Calculated properties

Within r2SCAN+rVV10 shifted to the HSE06 gap, Hg2SBrCl (space group C2/m) is found to have a direct absorption edge (α = 1 μm⁻¹) of 2.85 eV, a calculated absorption onset relative to the band gap of 0.28 eV, a direct absorption edge (α = 10 μm⁻¹) of 3.35 eV, a direct absorption coefficient at 589 nm of 0.00 per μm and a η$_{max}$ of an ideal 0.5 μm thick solar cell (direct transitions only) of 5.6 %. Cs$_3$Y$_2$ScS$_6$ (space group C2/m) was studied in r2SCAN+rVV10, where its ⟨q$_{Bader}$⟩(Cs) equals 0.78 e, its ⟨q$_{Bader}$⟩(Y) equals 2.04 e, its ⟨q$_{Bader}$⟩(Sc) equals 1.91 e and its ⟨q$_{Bader}$⟩(S) equals -1.39 e. Pd$_{14}$ZnAs (space group Amm2) was studied in r²SCAN, where its formation energy per atom equals -0.1 eV/atom. FeSi-type rhodium monogermanide was studied in r²SCAN, where its imaginary part of the interband dielectric function at 0.5 eV equals 43, its imaginary part of the interband dielectric function at 0.75 eV equals 50, its imaginary part of the interband dielectric function at 1 eV equals 24, its imaginary part of the interband dielectric function at 1.25 eV equals 11, its imaginary part of the interband dielectric function at 1.5 eV equals 7.4 and its imaginary part of the interband dielectric function at 2 eV equals 15. Within r²SCAN, HfCr$_2$Pt$_9$ (space group P4/mmm) is found to have a magnitude of the Cr spin magnetic moment with spin-orbit coupling of 3.16 μB and a net μ$_{spin}$ (SOC) of 6.00 μB per formula unit. Within r²SCAN, tungstia (space group P2$_1$2$_1$2$_1$) is found to have an elastic stiffness constant C$_{11}$ of 84.6 GPa, an elastic stiffness constant C$_{12}$ of -7.7 GPa, an elastic stiffness constant C$_{13}$ of 2.5 GPa, an elastic stiffness constant C$_{22}$ of 151 GPa, an elastic stiffness constant C$_{23}$ of 44.2 GPa and an elastic stiffness constant C$_{33}$ of 94.6 GPa. MgTi2O4 (space group P1) was studied in r2SCAN+U, where its maximum sphere-projected spin moment equals 0.68 μB. Within r2SCAN shifted to the HSE06 gap, LiSr$_2$CuAs$_2$ (space group P-6m2) is found to have a refractive index in the long-wavelength limit of 3.01, an ε$_∞$ of 9.07, a real part of the complex refractive index at 589 nm of 3.46, a static electronic birefringence of 0.189, a birefringence at a wavelength of 589 nm of 0.024 and a direct absorption edge (α = 1 μm⁻¹) of 1.28 eV.